At the r2SCAN meta-GGA level, the (010) face of Sc5Sb4Se [Immm] (slab thickness = 8.6 Å) shows a work function φ of 3.77 eV.

At the HISS level, the (001) face of Nb2Sn [I4/mmm] (slab thickness = 4.5 Å) shows a work function φ of 3.33 eV.

At the HSE06 hybrid DFT level, the (110) surface of TiAuCuIn [F-43m] (9.0 Å film) shows a work function φ of 4.69 eV.

According to r2SCAN meta-GGA, a thin (110)-oriented layer of TaPd2Zn (approximately 8 Å thick, with Pt on the outermost Pd sites) has a work function φ of 4.84 eV.

At the r2SCAN meta-GGA level, the (110) face of TaRh4Al5 [P4/mmm] (slab thickness = 4.2 Å) shows a work function φ of 4.58 eV.

According to HSE06 hybrid DFT, the (10-10) face of Nb2PtAl3 [P63/mmc] (slab thickness = 9.0 Å) has a work function φ of 3.95 eV.

At the r2SCAN meta-GGA level, the (100) face of Ti2Pt2In [P4/mbm] (slab thickness = 7.4 Å) shows a work function φ of 4.19 eV.

At the r2SCAN+SOC level, the (001) face of Pt2Pd5 [C2/m] (slab thickness = 6.1 Å) shows a work function φ of 4.75 eV.

At the TASK level, the (11-20) face of Sc2SbTe [R-3m] (slab thickness = 4.1 Å) shows a work function φ of 3.09 eV.

According to rev-vdW-DF2, a thin (100)-oriented layer of Ti2RuSi2 (approximately 9 Å thick, indexed in the ordered unit cell, with V on the outermost Ti sites) has a work function φ of 4.82 eV.

According to r2SCAN meta-GGA, the (11-20) surface of La6RhCo [R-3] (10.1 Å film) has a work function φ of 2.50 eV.

According to DFT (PBEsol), the (11-20) face of ordered InP0.5As0.5 [P-6m2] (slab thickness = 3.9 Å) has a work function φ of 5.41 eV.